## hydrolytic cleavage of the indium–phosphorus bond of the InP model compound In(OH)2(H2O)-PH2 by H2O in an aqueous medium, microsolvated by 3 additional waters, hydrolysis in pure water
DLPNO-CCSD(T)/CBS//B3LYP-D4 plus ωB97M-V/SMD solvation results
remark: this method missed its lab check; rough, as its top isn't a saddle; the metal has fewer neighbors than in many solids, so may react far more easily than its film; the metal may hold too few waters; ωB97M-V's barriers on metals are below measured ones
Gibbs free energy barrier at 25 °C (largest rise from the reactants or any preceding minimum): 99.9 kJ mol⁻¹
log10 of the per-bond transition state theory rate in s⁻¹ at 25 °C in pure H2O: -4.7

## the aqueous cleavage of the Si-O bond of Si(OH)3-OSi(OH)3 (a cluster model of SiO2) by acid hydrolysis with H3O⁺, 1 further explicit water, etchant at 1 mol/L, associative path
ωB97M-V/C-PCM//B3LYP-D4 results
remark: this method missed its lab check; with so few waters the separated reactants lie too high, so the etchant seems too reactive
Gibbs free energy barrier at 25 °C (largest rise from the reactants or any preceding minimum): 73.3 kJ mol⁻¹
lg(k/s⁻¹) per bond from Eyring theory at 25 °C and c(etchant) = 1 mol/L: 0.0

## aqueous cleavage of the Al-O bond of Al(OH)2(H2O)-OSi(OH)3 (a cluster model of a silicate of Al) by HO2⁻ (keeping its O-O bond), 3 additional explicit water molecules, 1 M etchant, pathway in which the metal first binds the incoming group
ωB97M-V/SMD//B3LYP-D4 results
remark: this method missed its lab check; the metal has fewer neighbors than in many solids, so may react far more easily than its film; the metal may hold too few waters; ωB97M-V's barriers on metals are below measured ones; forms with a further bridge, which can be much lower, were left out
Gibbs free energy barrier at 25 °C (largest rise from the reactants or any preceding minimum): 70.6 kJ mol⁻¹
lg(k/s⁻¹) per bond from Eyring theory at 25 °C and c(etchant) = 1 mol/L: 0.4

## H2SO4-promoted aqueous-phase hydrolysis of the Si-O linkage in the Si(OSiH3)F2-OSiH3 cluster representing SiO2, associative mechanism, 3 additional explicit waters, preformed etchant complex at 1 mol/L
ωB97M-V/SMD//B3LYP-D4 results
remark: this method missed its lab check
Gibbs free energy barrier at 25 °C (largest rise from the reactants or any preceding minimum): 58.9 kJ mol⁻¹
log10 of the reaction rate per bond in 1/s from the Eyring equation at 25 °C with the preassociated etchant complex at 1 M: 2.5